Computed values

Compound; Space group; Case; Theory; Remark; Result
WRbKCl₆; F4̄3m, #216; -; LDA; -; calculated E_g 0.00 eV
rock salt MgSe; -; (110) face, film thickness 9.7 Å; r²SCAN+D3(BJ); -; E_vac − E_VBM 4.97 eV
Ga2CO; P3m1; P substituting for C, 1 in 9; GGA-PBEsol; -; substitutional energy -1.34 eV
4H-SnS₂; -; 2D form, 3L; MACE-MPA-0+D3(BJ) (machine-learned potential); -; cleavage energy E_cl 0.38 J/m^2
GaAlBAs3; P3m1; (11-20) surface, 9.6 Å film; SCAN; doubtful: it includes the strain energy of another functional's geometry; specific surface energy 0.59 J/m^2
ordered PtGe₀.₅Si₀.₅; -; (001)-oriented slab, thickness t ≈ 7 Å (ordered-cell indices), Sn substitution at the outermost Ge sites; AM05; -; electron work function 4.50 eV
SnTaZrS₆; Cm, #8; 2D form, 2L; PBE+D3(BJ); -; electron work function 5.55 eV
Hf2ZrS5Se; P3m1; Sb substituting for Se, 1 in 4; PBE+D3(BJ); doubtful: the moment doesn't fit the electron count, so bands are partly filled on this k-mesh; "total magnetization of the cell 0.668 μB; max. atomic spin moment m_s 0.129 μB"
In2GaP3; P3m1; (11-20) surface, 4.1 Å film; PBE0@PBE; -; E_vac − E_VBM 6.22 eV
ZrO₂; -; (001)-oriented slab, approximately 14 Å thick, with Se on the outermost O sites; GGA-PBE; -; CBM depth below vacuum 4.50 eV
Te; -; (001) film, about 10 Å thick, with S for the outermost Te; GGA-PBE; doubtful; DOS within ~0.2 eV of E_F 1.033 states/eV per atom
GaAlCdSe₄; I4̄, #82; -; GGA-PBEsol; -; cell volume per atom 25.2 Å3/atom
PdCo₂Mn; P4mm, #99; (110) face, film thickness 7.8 Å; revPBE; -; "DOS within ~0.2 eV of E_F 0.864 states/eV per atom; spin polarization P close to the Fermi level -51.16 %; max. atomic spin moment m_s 3.903 μB"
B1 LiCl; -; S substituting for Cl, substitution level 1/27; r²SCAN; -; "total magnetization of the cell 1 μB; max. atomic spin moment m_s 0.466 μB"
B-Ta₂O₅; -; (001) face, film thickness 5.4 Å; GGA-PBEsol; -; E_vac − E_VBM 7.50 eV
Pb₂GeSi₃C₃Sn₃; Cm, #8; -; LDA; doubtful: the cell and its end members may not have kept one structure; formation energy referenced to the Cm phases of GeSiCSn and PbSiCSn 50 meV atom⁻¹